Q: What does PBEsol give for TaNi6Ga [P-6m2]?
A: The stiffness matrix element C33 is 399.1 GPa, the stiffness matrix element C44 is 62.99 GPa, the Voigt-Reuss-Hill Poisson ratio ν_VRH is 0.331, the longitudinal sound speed in the polycrystalline material is 5.590 km/s, the S-wave velocity of the polycrystalline material is 2.811 km/s and the Debye temperature derived from elastic moduli is 416.4 K.

Q: What does rVV10 give for trigonal ZrNb2ReS8 [P3m1, no. 156]?
A: The stiffness matrix element C33 is 57.14 GPa, the stiffness matrix element C44 is 6.33 GPa, the maximum local spin moment is 0.326 μB and the Voigt-Reuss-Hill Poisson ratio ν_VRH is 0.331.

Task: estimate the HSE06 result for tetragonal ZrCo2BSi [I4mm, no. 107].
Answer: stiffness matrix element C33 351.7 GPa, stiffness matrix element C44 171.4 GPa, Voigt-Reuss-Hill Poisson ratio ν_VRH 0.221, longitudinal sound speed in the polycrystalline material 7.787 km/s, S-wave velocity of the polycrystalline material 4.663 km/s and Debye temperature derived from elastic moduli 679.3 K

Task: estimate the PBEsol result for trigonal Cd2SrO3 [P-3m1, no. 164].
Answer: stiffness matrix element C33 176.9 GPa, stiffness matrix element C44 46.03 GPa, Voigt-Reuss-Hill Poisson ratio ν_VRH 0.336, longitudinal sound speed in the polycrystalline material 5.109 km/s, S-wave velocity of the polycrystalline material 2.540 km/s and Debye temperature derived from elastic moduli 351.0 K

Task: estimate the PBEsol result for TaNbRu4Pt2 [I4/mmm].
Answer: stiffness matrix element C33 441.6 GPa, stiffness matrix element C44 231.6 GPa, Voigt-Reuss-Hill Poisson ratio ν_VRH 0.258, longitudinal sound speed in the polycrystalline material 5.946 km/s, S-wave velocity of the polycrystalline material 3.394 km/s and Debye temperature derived from elastic moduli 460.1 K

Task: estimate the r2SCAN result for Sn4Te5 [I4/m].
Answer: stiffness matrix element C33 77.44 GPa, stiffness matrix element C44 9.35 GPa, Voigt-Reuss-Hill Poisson ratio ν_VRH 0.325, longitudinal sound speed in the polycrystalline material 2.945 km/s, S-wave velocity of the polycrystalline material 1.501 km/s and Debye temperature derived from elastic moduli 156.1 K

Q: What does HSE06 give for rhombohedral La2Si2Te [R-3m, no. 166]?
A: The stiffness matrix element C33 is 133.6 GPa, the stiffness matrix element C44 is 53.93 GPa, the Voigt-Reuss-Hill Poisson ratio ν_VRH is 0.334, the longitudinal sound speed in the polycrystalline material is 4.173 km/s, the S-wave velocity of the polycrystalline material is 2.085 km/s and the Debye temperature derived from elastic moduli is 234.4 K.

Q: What does PBEsol give for hexagonal YMoB4 [P6/mmm, no. 191]?
A: The stiffness matrix element C33 is 421.0 GPa, the stiffness matrix element C44 is 221.4 GPa, the direction-averaged ω_p is 5.641 eV, the in-plane Drude plasma frequency is 6.120 eV, the Drude ħω_p (c-axis component) is 4.532 eV and the orientationally averaged ρλ figure of merit is 10.37 10⁻¹⁶ Ω m².

Task: estimate the PBEsol result for trigonal Mg2Zn4SeS4Te [P3, no. 143].
Answer: stiffness matrix element C33 101.0 GPa, stiffness matrix element C44 20.31 GPa, largest normal-mode wavenumber at the simulation cell's Brillouin-zone center 344.8 cm^-1, excess enthalpy over a mechanical mixture of P3 Mg2Zn4S5Te and P3 Mg2Zn4Se5Te -0.806 meV atom⁻¹, Voigt-Reuss-Hill Poisson ratio ν_VRH 0.332 and longitudinal sound speed in the polycrystalline material 4.837 km/s

Task: estimate the PBEsol result for tetragonal CaAcGaO4 [I4mm, no. 107].
Answer: stiffness matrix element C33 184.6 GPa, stiffness matrix element C44 75.26 GPa, Voigt-Reuss-Hill Poisson ratio ν_VRH 0.309, longitudinal sound speed in the polycrystalline material 5.704 km/s, S-wave velocity of the polycrystalline material 2.998 km/s and Debye temperature derived from elastic moduli 422.1 K

Task: estimate the PBEsol result for tetragonal SiS2.
Answer: stiffness matrix element C33 47.69 GPa, stiffness matrix element C44 32.22 GPa, Voigt-Reuss-Hill Poisson ratio ν_VRH 0.211, longitudinal sound speed in the polycrystalline material 4.727 km/s, S-wave velocity of the polycrystalline material 2.859 km/s and Debye temperature derived from elastic moduli 337.4 K

Q: What does HSE06 give for trigonal Lu2ZrN3 [P-3m1, no. 164]?
A: The stiffness matrix element C33 is 432.6 GPa, the stiffness matrix element C44 is 169.1 GPa, the Voigt-Reuss-Hill Poisson ratio ν_VRH is 0.191, the longitudinal sound speed in the polycrystalline material is 6.462 km/s, the S-wave velocity of the polycrystalline material is 3.994 km/s and the Debye temperature derived from elastic moduli is 560.9 K.